Calculated properties

compound; symmetry; system; method; isotropic part of the nitrogen-14 hyperfine tensor [MHz]; nitrogen-14 anisotropic hyperfine parameter (A∥ − a)/2 [MHz]; ¹⁴N nuclear quadrupole coupling constant [MHz]; spin-up minus spin-down electron count in the atom's Voronoi cell [electrons]
β-Si3N4; P63/m; Mg on Si's site next to O on N's site, charge 0, spin 1/2, on the N site with 3 Si at a mean 1.74 Å, about C1 symmetry, nucleus: N with 2 Si at 1.74 Å and 1 Mg at 2.00 Å, with the most spin; PBEsol on HSE06 geometries; 13.4; 25.9; 3.20; 0.537